Simulation summary

With r2SCAN, we obtain for the (210) surface of Ca3GaO (Pm-3m) (ending in CaGa over Ca2O) a work function of 2.91 eV. Calculations on the (0001) surface of TbAuIn (P-62m) (ending in Au2In3 over Tb3Au) with r2SCAN yield a work function of 4.36 eV.